According to HISS, O interstitial near the amorphous HfO2/amorphous In2O3 interface (depth 2.4 Å in a-HfO2 from interface 1, q = +2: 1 Hf and 2 O neighbours, q = -2: 2 Hf and 2 In neighbours) (remark: one site in one model; a metastable level in HSE06; the defect moves or rebonds away from this site; the same calculation in HSE06 missed its lab check) has a 0/-1 trap level above the valence band edge of amorphous In2O3 of 2.64 eV and a -1/-2 trap level above the valence band edge of amorphous In2O3 of 1.34 eV.